{"compound": "TaNbN2", "space_group": "Pmm2", "system": "-1.2% biaxial strain in the (100) plane", "method": "GGA-PBE", "lattice parameter a [Å]": 2.904, "lattice constant b [Å]": 2.921, "lattice constant c [Å]": 15.17, "density [g/cm3]": 11.69, "nearest-neighbor distance averaged over all atoms [Å]": 2.221, "shortest Ta–X distance (X in the first shell) [Å]": 2.208}
{"compound": "Cs4SnWCl12", "space_group": "P4/mmm", "method": "GGA-PBEsol", "formation energy [eV atom⁻¹]": -1.53}
{"compound": "Zn2ZrTiO6", "space_group": "C2/m", "system": "+2% biaxial strain in the (001) plane", "method": "rigid-ion Morse (force field)", "strain energy [meV per atom]": 7.974, "average in-plane normal stress (+ tensile, − compressive) [GPa]": 5.075}
{"compound": "MnMoS3", "space_group": "P21/m", "method": "LDA", "remark": "not the ground state", "magnetic moment per atom [μB/atom]": 0.34}